According to DFT-LDA, the MnCrTe2 (11-20) surface (space group R3m) (t_film = 8.9 Å) has a work function Φ of 5.02 eV. At the PBE+D3(BJ) level, a sheet of ReMoS4 (space group Pm) (layer number N = 1) shows a work function Φ of 4.48 eV. In experiments on the (001) surface of Ag (Fm-3m), the work function is 4.64 eV (fcc, single crystal, (001) face). According to vdW-DF, the elemental silver (001) surface (t_film = 6.1 Å) has a work function Φ of 4.11 eV. At the r2SCAN meta-GGA level, a sheet of MoWTaS6 shows a work function Φ of 5.89 eV. At the r2SCAN meta-GGA level, the Sn8AuPd (010) surface (space group C222) (t_film = 11.5 Å) shows a work function Φ of 4.14 eV. At the WC level, the (001) surface of TiGeSi (space group C2/c) (4.3 Å film) shows a work function Φ of 3.98 eV. At the DFT (PBEsol) level, the SnCoAg2 (100) surface (space group P4/nmm) (t_film = 4.1 Å) shows a work function Φ of 4.38 eV. According to DFT-LDA, a (0001) film of IrRu (film thickness ca. 9 Å, {0001} surface in the underlying hexagonal setting, Ag substitution at the outermost Ir positions) has a work function Φ of 4.92 eV. At the DFT (PBE) level, the AlYLiSi2 (100) surface (space group Imm2) (t_film = 4.0 Å) shows a work function Φ of 3.41 eV. At the r2SCAN meta-GGA level, the TiTa3 (110) surface (space group Fm-3m) (t_film = 9.3 Å) shows a work function Φ of 4.77 eV. According to DFT (PBEsol), the Zr2Hf2CN3 (11-20) surface (space group R3m) (t_film = 8.1 Å) has a work function Φ of 3.10 eV. According to rSCAN, the (001) surface of LiZn (space group Fd-3m) (7.4 Å film) has a work function Φ of 3.45 eV.